Simulation summary

Q: What does PBE+D3(BJ) give for WMoSSe3 (P3m1) (-1% uniaxial strain along [11-20]) (remark: doubtful)?
A: The electron effective mass m* is 0.51 m_0.

Q: What does mBJ give for MgLaLuO4 (I4mm)?
A: The electron effective mass m* is 1.45 m_0.

Task: estimate the PBE result for ScGaB2N4 (P-42m).
Answer: electron effective mass m* 1.09 m_0

Q: What does PBE give for orthorhombic BaCaAsI (Pmm2, #25)?
A: The electron effective mass m* is 0.31 m_0.

Q: What does PBE give for PbZnS2 (P3m1)?
A: The electron effective mass m* is 0.45 m_0.

Task: estimate the PBEsol result for β-Y₂Si₂O₇ (-1.5% biaxial strain in the (001) plane).
Answer: electron effective mass m* 0.51 m_0

Q: What does GFN1-xTB (tight binding) give for willemite-II Si₃N₄ (I-43d, #220)?
A: The electron effective mass m* is 0.76 m_0.
Measurements on Si3N4 (amorphous) find an electron mass of 0.5 m_e (film, approximate value).

Q: What does PBEsol give for GeSi2N4 (Cc) (-1% uniaxial strain along [001])?
A: The electron effective mass m* is 0.51 m_0.

Task: estimate the PBEsol result for hexagonal CdTe (-1% biaxial strain in the (0001) plane).
Answer: electron effective mass m* 0.06 m_0
Experiment gives unstrained CdTe (F-43m) an electron mass of 0.11 m_e (density-of-states).

Task: estimate the PBEsol result for rhombohedral YLu₂ScO₆ (R3, #146) (-1% biaxial strain in the (11-20) plane).
Answer: electron effective mass m* 0.52 m_0

Q: What does LDA give for tetragonal CdSnO₂ (P4/nmm, #129) (at 0.5 GPa)?
A: The electron effective mass m* is 0.60 m_0.

Task: estimate the vdW-DF-cx result for Li2BaTa2O7 (I4/mmm) (+1.5% uniaxial strain along [110], other dimensions held).
Answer: electron effective mass m* 0.42 m_0

Task: estimate the r2SCAN result for Li2NbVF6 (R3) (+3.38% shear strain between [0001] and [11-20]) (remark: doubtful).
Answer: electron effective mass m* 2.53 m_0

Task: estimate the LDA result for monoclinic InGa₃N₄ (Cm, #8) (+0.5% biaxial strain in the (100) plane).
Answer: electron effective mass m* 0.10 m_0

Task: estimate the PBEsol result for orthorhombic Ba₃ZrTi₂O₉ (Cmm2, #35) (-0.8% biaxial strain in the (100) plane).
Answer: electron effective mass m* 0.61 m_0

Q: What does r2SCAN give for orthorhombic LuYSc₂O₆ (Imm2, #44)?
A: The electron effective mass m* is 0.63 m_0.

Q: What does PBEsol give for monoclinic Y₂ScGaN₄ (Cm, #8) (on the lattice of Y2ScInN4) (remark: doubtful: a control may not isolate what it is meant to, or may not be quite as described)?
A: The electron effective mass m* is 0.34 m_0.

Q: What does LDA give for hexagonal Ge₃Hf₃N₈ (P-6, #174)?
A: The electron effective mass m* is 0.34 m_0.

Task: estimate the PBE result for trigonal CdZn₄S₅ (P3m1, #156) (+2% biaxial strain in the (0001) plane, other dimensions held).
Answer: electron effective mass m* 0.18 m_0

Task: estimate the r2SCAN result for monoclinic SiGe₅N₈ (Cc, #9) (-0.8% biaxial strain in the (001) plane).
Answer: electron effective mass m* 0.31 m_0

Task: estimate the LDA result for InGa3O6 (Cm) (at 1.5 GPa).
Answer: electron effective mass m* 0.21 m_0

Task: estimate the PBE result for orthorhombic Si₂GeO₆ (C222, #21).
Answer: electron effective mass m* 0.54 m_0

Q: What does PBE give for trigonal YScAlN₃ (P3m1, #156)?
A: The electron effective mass m* is 0.29 m_0.

Q: What does r2SCAN give for monoclinic MgGeO₃ (Cm, #8)?
A: The electron effective mass m* is 0.28 m_0.